Computed values

Q: What does r2SCAN+rVV10 with HSE06 band edges give for Os(101̄0) on Ba₂SnO₄(001) (remark: this method failed a lab check: a barrier's change between two metals on one substrate)?
A: The ΦBn is 0.71 eV and the ΦBp is 3.72 eV.

Task: estimate the r2SCAN with HSE06 band edges result for a NbRh₃/GaSb(100) stack (remark: this method failed its lab check).
Answer: ΦBn 0.48 eV and ΦBp 0.06 eV

Q: What does r2SCAN+rVV10 with HSE06 band edges give for ThN(111) on hexagonal GaN(0001)A (remark: this method failed a lab check: a barrier's change between two metals on one substrate)?
A: The ΦBn is 1.68 eV and the ΦBp is 1.52 eV.

Task: estimate the r2SCAN with HSE06 band edges result for Tb on InGaP2(110) (remark: this method failed a lab check: a barrier's change between two contacts on one III–V crystal; this method failed a lab check: a barrier's change between two nitrides or other such compounds on Si or Ge; 4f levels left out).
Answer: ΦBn 0.72 eV and ΦBp 1.01 eV

Q: What does r2SCAN+rVV10 with HSE06 band edges give for Fm-3m Ag(111) on Cm ScAl3N4(010) [wurtzite (11-20)] (remark: this method failed a lab check: a barrier's change between two metals on one substrate)?
A: The ΦBn is 2.59 eV and the ΦBp is 2.45 eV.

Task: estimate the r2SCAN+rVV10 with HSE06 band edges result for CoSn₂(100) on SrBi₂Ta₂O₉(110) (remark: this method failed a lab check: a barrier's change between two metals on one substrate).
Answer: ΦBn 0.71 eV and ΦBp 3.02 eV

Task: estimate the r2SCAN+rVV10 with HSE06 band edges result for the Ru(0001)/ZrNCl monolayer junction (remark: this method failed a lab check: a barrier's change between two contacts, against spectra).
Answer: ΦBn 0.034 eV and ΦBp 2.847 eV

Task: estimate the r2SCAN with HSE06 band edges result for a ZrCu₅/In₂AsP(001) stack (remark: this method failed its lab check).
Answer: ΦBn -0.14 eV and ΦBp 0.89 eV